Simulation summary

Within PBEsol ΔSCF on r2SCAN+rVV10 geometries, a surface Zn atom (bonded to 3 O, and to N of the adsorbate; level with the adsorbate-free surface's top heavy atom; one of 2 alike) beside the adsorbed product of the step Zr(NMe2)4 → Zr(NMe2)3* + NMe2* on wurtzite (B4) ZnO with a bare (101̄0) surface (adsorbate coverage of 0.75 per nm²) (remark: its lab check passed, but had no case like this; its calibration, in a metal, may not carry over; the product may have lower forms) is found to have a Zn 2p3/2 core ionization energy (relative to the vacuum level of the surface with no adsorbate, calibrated using one experimental peak) of 1026.53 eV.